First-principles data

1. RbKGeAs2 [Ima2]: AM05 (remark: doubtful: it includes the strain energy of another functional's geometry) energy of mixing from Rb2GeAs2 and K2GeAs2 in the Ibam structure 2.861 meV/atom